First-principles data

compound & case & functional & result \\
\hline
bare GaAs (110) substrate & surface As atom (bonded to 3 Ga, and to Mo of the adsorbate; 0.3 Å below the adsorbate-free surface's top heavy atom) beside intact adsorbed MoO2Cl2, coverage 0.74 × 10¹⁴ cm⁻² & r²SCAN on r²SCAN+rVV10 geometries & atoms-in-molecules (AIM) charge on As in the ground state -0.67 e; net Bader charge of the core-ionized arsenic atom, core-hole charge included -0.75 e \\
CuAu-type InGaAs₂ & Zn incorporated on the Ga sublattice (ZnGa), q = -1, mostly random alloy modeled by alternating In/Ga (001) layers & r²SCAN & mean Bader charge per atom for 4 As atoms lying 2.5 Å from the defect center -0.70 e; mean Bader charge per atom for 6 In atoms lying 4.1 Å from the defect center 0.70 e; mean Bader charge per atom for 3 Ga atoms lying 4.1 Å from the defect center 0.68 e; net atomic charge from Bader analysis for one Ga atom 4.2 Å from the center of the defect 0.68 e; net atomic charge from Bader analysis for one In atom 4.2 Å from the center of the defect 0.70 e \\